Task: estimate the VASP (PBEsol) result for GeO2, doped with 10^16.3 cm⁻³ Al and 10^16 cm⁻³ Bi, grown at 600 °C with anion share 1.
Answer: acceptor level 0.112 eV